DFT results

Crystal & System & Functional & Remark & Spin moment change Δms of the FM slab on coating [μB per molecule] \\
\hline
Co(0001) (clean surface) & ordered monolayer of the thiol C18H38S (R-SH → RS* + ½ H2, R = octadecyl), 4.76 molecules per nm², 1 per cell & BEEF-vdW on rev-vdW-DF2 geometries & not checked against measurements; uncertain by about 0.2 μB & -0.5 \\
Ni(111) (clean surface) & ordered monolayer of the thiol C18H38S (R-SH → RS* + ½ H2, R = octadecyl), 4.81 molecules per nm², 1 per cell & rev-vdW-DF2 & not checked against measurements; uncertain by about 0.2 μB & -0.5 \\